First-principles data

TiWO4 in Cmmm was studied in revPBE, where its atomic volume equals 11.2 Å3/atom.
Within DFT (r2SCAN), CdHgS2 in R3m (on the lattice of MgHgS2) is found to have a harmonic average of the effective mass of holes over crystal directions of 0.202 m0.